DFT results

polar Pca2_1 Hf₀.₅Zr₀.₅O₂(001) slab between the (110) faces of two molybdenum electrodes shorted together, 8 cation planes thick, ordered alloy, bcc Mo strained to fit the film, abrupt single-domain model, polarization counted from cubic fluorite, with Ta in place of all the outermost cations and 1/2 O added for each outermost cation at its top interface, polarized away from the top interface, planes counted from the interface that the polarization points away from | r2SCAN+rVV10 (remark: not checked against measurements) | average Bader charge of the cations in cation plane 1: 2.58 e | average Bader charge of the cations in cation plane 2: 2.68 e | average Bader charge of the cations in cation plane 3: 2.67 e | average Bader charge of the cations in cation plane 4: 2.67 e | average Bader charge of the cations in cation plane 5: 2.67 e | average Bader charge of the cations in cation plane 6: 2.67 e